{"formula": "trigonal BaCd2P2", "sg": "P-3m1, No. 164", "xc": "DFT (PBEsol)", "remark": "doubtful", "me* [m₀]": 0.08}
{"formula": "MgZn2S2Se", "sg": "P3m1", "xc": "DFT (PBE)", "me* [m₀]": 0.16}
{"formula": "Bi5SbTe9", "case": "2D sheet, isotropic in-plane strain of +1%", "xc": "PBEsol+D3(BJ)", "me* [m₀]": 0.09}
{"formula": "Ga6PAs5", "sg": "Cm", "case": "-1.5% biaxial strain in the (001) plane", "xc": "r2SCAN+D3(BJ)", "me* [m₀]": 0.06}
{"formula": "orthorhombic ordered Cd0.5Zn0.5P2", "sg": "F222, No. 22", "xc": "vdW-DF-cx", "me* [m₀]": 0.29}
{"formula": "rhombohedral Ga3N7Sc3Y", "sg": "R3m, No. 160", "xc": "r2SCAN meta-GGA", "me* [m₀]": 0.41}
{"formula": "GeBi2Te4", "sg": "R-3m", "case": "+2% biaxial strain in the (0001) plane", "xc": "rev-vdW-DF2", "me* [m₀]": 0.12}
{"formula": "monoclinic ordered Ge0.375Si0.625", "sg": "Cm, No. 8", "case": "+1.5% strain along the [100] axis, no transverse cell relaxation", "xc": "GFN1-xTB (tight binding)", "remark": "doubtful", "me* [m₀]": 0.29}